{"compound": "GeSi4C", "space_group": "Imm2", "method": "GFN1-xTB (tight binding)", "lowest zone-centre optic mode frequency (negative when imaginary) [cm^-1]": 95.83}
{"compound": "hexagonal-diamond germanium", "space_group": "P63/mmc", "system": "+1.2% (10-10) biaxial strain", "method": "DFT-PBEsol", "lowest zone-centre optic mode frequency (negative when imaginary) [cm^-1]": 51.70}
{"compound": "tetragonal molybdenum disilicide", "system": "uniaxially strained by -1.2% along [001]", "method": "DFT-PBE", "lowest zone-centre optic mode frequency (negative when imaginary) [cm^-1]": 267.7}
{"compound": "AsTe", "space_group": "Fm-3m", "system": "+1% (001) biaxial strain", "method": "DFT-PBEsol", "lowest zone-centre optic mode frequency (negative when imaginary) [cm^-1]": 143.7}